crystal, space group, case, theory, remark, result
amorphous In2O3, -, "O atom (bonded to 3 In at 2.03 to 2.10 Å), defect-free, quenched sample 2", HSE06 on r²SCAN geometries, such values missed their lab check; a learned potential made the glass, oxygen-17 quadrupolar coupling C_Q 6.28 MHz
a free-standing (001) film of 8 cation layers cut from polar orthorhombic (Pca21) ZrO2, -, "polar axis c, in-plane lattice relaxed, with areas as cut, bare, faces named by its polarization as cut", r²SCAN+rVV10, "not checked against measurements; the film left that phase as it relaxed, and what it became depends on the search", "effective CN in cation plane 1, counted from the surface toward which the polarization points 4.9; effective CN in cation plane 2, counted from the surface toward which the polarization points 6.1; effective CN in cation plane 3, counted from the surface toward which the polarization points 6.4; effective CN in cation plane 4, counted from the surface toward which the polarization points 6.5; effective CN in cation plane 5, counted from the surface toward which the polarization points 6.5; effective CN in cation plane 6, counted from the surface toward which the polarization points 6.4"
beta-Si3N4, -, "nearest-neighbor B_Si–H_i pair, charge 0, C1 symmetry, local vibrational mode: the highest of 4, mainly a stretch of N-H", r2SCAN meta-GGA, -, ν_harm 3516 cm⁻¹; wavenumber ν̃ in the harmonic approximation for ²H on the defect's H site 2561 cm⁻¹; harmonic frequency ω with nitrogen-15 substituted for one nitrogen-14 atom at a distance of 1.01 Å from the defect's hydrogen 3509 cm⁻¹
amorphous In-Ga oxide (In:Ga = 3:1), -, "O atom (bonded to 4 In at 2.10 to 2.31 Å) (the higher in coupling of 2 such), defect-free, quenched sample 4", r²SCAN with semicore states, such values missed their lab check; a learned potential made the glass, oxygen-17 quadrupolar coupling C_Q -1.96 MHz
gas-phase ligand-exchange reaction Zn(C2H5)2 + Al(CH3)3 → Zn(C2H5)(CH3) + Al(C2H5)(CH3)2, -, -, PW6B95-D3(BJ) on a saddle from the learned potential OrbMol-v2, not checked against measurements; DFT didn't confirm this saddle, saddle-point electronic energy on the singlet PES relative to the reactant asymptote -55.4 kJ/mol
clean (0001) surface of cobalt, -, "MoF6 adsorbed, supercell area of 0.84 nm²", r²SCAN+rVV10, -, "adsorption energy of the intact molecule, negative when bound -1.83 eV"
amorphous In-Ga-Zn-O (In:Ga:Zn = 1:3:6), -, "Ga atom (neighbours O at 1.83, 1.86, 1.88 and 1.90 Å; nearest metal Zn at 2.94 Å; 4.5 Å from the defect) at an O vacancy (charge +1; the missing O was bonded to 4 Zn; nearest metals Zn at 1.9 Å, Zn at 2.0 Å, Zn at 2.8 Å, Zn at 2.9 Å and Zn at 3.2 Å)", HSE06 on r²SCAN geometries, not checked against measurements; a learned potential made the glass; this method's Ga and In couplings were 30 to 70% too small in two measured radicals; the isotropic part lacks core polarization; this form is never the stable one in HSE06, "isotropic average Tr(A)/3 of the ⁶⁹Ga hyperfine tensor 39.2 MHz; principal hyperfine parameter A_ii(⁶⁹Ga), smallest by absolute value 37.9 MHz; ⁶⁹Ga hyperfine principal value (intermediate in magnitude) 38.1 MHz; principal ⁶⁹Ga HFCC (largest in magnitude) 41.6 MHz"
gaseous Sn(NH2)⁻, -, "triplet, anion of: amidotin", ωB97X-D3(BJ), -, Hirshfeld charge on Sn -0.63 e; Hirshfeld charge on the NH2 ligand -0.37 e; Hirshfeld ρ_s(Sn) 1.87; Hirshfeld-integrated spin density on the amide (NH2) ligand 0.13
gaseous CH2C(NH2)NH2, -, partial pressure 10 Pa in 100 Pa of N2, unimolecular rate theory on PBE0-D3(BJ), the same calculation in ωB97M-V missed its lab check on main-group rates; faster routes may be missing, "log10(k_max / s⁻¹) for total one-step unimolecular decomposition at 100 °C, with k_max an upper bound -31.5; log10(k_max / s⁻¹) for total one-step unimolecular decomposition at 200 °C, with k_max an upper bound -21.2; log10(k_max / s⁻¹) for total one-step unimolecular decomposition at 300 °C, with k_max an upper bound -14.5; log10(k_max / s⁻¹) for total one-step unimolecular decomposition at 400 °C, with k_max an upper bound -9.7; T at which k_uni,max = 0.01 s⁻¹ (upper bound, all one-step unimolecular decomposition channels) 670 °C"
gaseous HfMe, -, name: methylhafnium, ωB97X-D3(BJ), -, zero-point energy 0.876 eV; lowest harmonic frequency 208 cm⁻¹; harmonic wavenumber of the highest-frequency mode 3092 cm⁻¹
gas-phase DI process e⁻ + WF2(OH) → 2e⁻ + WF2⁺ + OH, -, -, ωB97M-V//ωB97X-D3(BJ), not checked against measurements; a ground state's spin is unsure, reaction threshold energy from thermochemistry at 0 K 12.92 eV
a-GaZnO (Ga:Zn = 2:1), -, "O atom (bonded to 2 Ga and 1 Zn; 2.82 Å from the defect) at an O vacancy holding one H (charge -1; as H on metal; the missing O was bonded to 3 Ga; nearest metals Ga at 1.8 Å, Ga at 2.4 Å, Ga at 2.5 Å, Ga at 2.6 Å and Zn at 3.0 Å)", HSE06 on r²SCAN geometries, "such values missed their lab check; a learned potential made the glass; metals trap two of the electrons, and in HSE06 such forms are almost never as stable as charge +1; the sign means little, as η is near 1", oxygen-17 quadrupolar coupling C_Q 4.47 MHz
"tetragonal (P42/nmc) ZrO2 with Si on 6.25% of the cation sites, with the dopants filling adjacent cation planes in turn, normal to the polar phase's c axis", -, "stress-free, Zr30Si2O64 cell", HSE06 on r²SCAN+rVV10 geometries, not checked against measurements, "energy of the highest filled state with respect to the polar Pca2_1 phase's, with the anions as the alignment reference -0.44 eV; CBM position referenced to the CBM of the polar Pca21 phase, using anion alignment 0.13 eV"
amorphous SiO2 with 1.4 free OH per nm², -, "reaction Si* + CH3OH(g) → Si(OCH3)* + H* (on O) at a top Si atom (originally bonded to 4 O), 1.45 nm² cell", HSE06-D3(BJ)//r²SCAN+rVV10, "not checked against measurements; one patch of a glass that a learned potential made; the site is in a strained three-membered ring; the surface is metastable, as it has a lower form", ΔE_uptake of the ligand -1.90 eV
Al2Cu, No. 140, Rh_Cu, r2SCAN meta-GGA, -, Bader charge on Rh -3.83 e; magnetic moment on the Rh atom 0.0 μB; relaxation volume ΔV_rel 3.3 Å^3; shortest rhodium-copper distance 2.50 Å; shortest rhodium-aluminum distance 2.54 Å
wurtzite Al0.75Sc0.25N with O on 6.25% of the anion sites and compensating vacancies on 2.08% of the cation sites, -, "(0001) film at +1% biaxial strain, one quasi-random Al35Sc12N45O3 cell", HSE06 on r²SCAN+rVV10 geometries, this method missed its lab check, computed E_g (counting any defect levels) 4.57 eV
amorphous HfO2 surface with an OH density of 6.7 nm⁻², -, "bis(cyclopentadienyl)dimethylhafnium adsorbed on a full inhibitor layer of bis(dimethylamino)dimethylsilane (bound by SiMe2(NMe2)2 + H* → SiC4H12N* + C2H7N; 1.7 per nm²), less one molecule per cell,, 1.19 nm² periodic slab, gas held at 10 Pa", transition-state theory on r²SCAN+rVV10, not checked against measurements; one patch of a glass that a learned potential made; with estimated vibrations, "log10 of the equilibrium fractional coverage of the molecular (non-dissociated) precursor state at 250 °C, ignoring its reactions -3.5"
reaction Ta(N(CH3)2)5(NH2)* → Ta(N(CH3)2)4(NH2)* + N(CH3)2* on N-terminated ε-TaN(10-11), -, -, optB88-vdW//rev-vdW-DF2, this method puts whole depositions too far uphill, "energy change of the surface reaction, each species adsorbed on its own -2.53 eV"
V, Im-3m, -, r²SCAN + Boltzmann transport with electron-phonon scattering, this method missed its lab check on Hall coefficients for a constant mean free path; the mean free path is too short for Boltzmann transport to be reliable, "normal Hall coefficient at 295 K (low field, negative for n-type conduction) 0.666 ×10⁻¹⁰ m³/C; Hall mobility limited by electron-phonon scattering at T = 295 K 2.3 cm²/(V s)"
diamond (C), -, "Bi_C, charge +1, defect conc. 1E20 cm-3, w/o free-carrier scattering", HSE06 (partly with r²SCAN force constants) + T-matrix and Boltzmann transport, "the same calculation in r2SCAN missed its lab check on dopants that give free carriers; from a small supercell, whose images affect the defect strongly", relative reduction in κ_ph (300 K) 83 %; Δ(1/κ) at room temperature 1.9 m K/kW
amorphous In-Ga-Zn oxide (In:Ga:Zn = 5:1:3), -, "In atom (bonded to 4 O; to 5 O without the defect; 1.93 Å from the defect) at an O vacancy (charge 0; the missing O was bonded to 3 In and 1 Zn; nearest metals In at 1.7 Å, In at 1.9 Å, Zn at 2.2 Å, In at 2.7 Å and In at 3.5 Å)", LAK on r²SCAN geometries, "such values missed their lab check, which had only other elements; a learned potential made the glass", quadrupole coupling constant C_Q of ¹¹⁵In 219 MHz
"gas-phase reaction e + AlCl2(OSiH3) → SiH3O⁺ + AlCl2⁻ + e (ion-pair formation, rearranged cation)", -, -, r²SCAN-D4//ωB97X-D3(BJ), not checked against measurements, reaction threshold energy from thermochemistry at 0 K 9.72 eV
an isolated pair of neutral Na and Al atoms, -, "lowest electronic state found, head-on collision, by centre-of-mass energy", scalar-relativistic CCSD(T), not checked against measurements, r_min at 1 eV 2.106 Å; r_min at 3 eV 1.803 Å; r_min at 10 eV 1.368 Å; r_min at 30 eV 1.048 Å; r_min at 100 eV 0.787 Å; r_min at 300 eV 0.568 Å
vapor-phase SiF2 insertion into a bond of AlCl3 producing Al(SiClF2)Cl2, -, -, r²SCAN-D4//ωB97X-D3(BJ), -, heat of reaction ΔH at 298 K -97.5 kJ/mol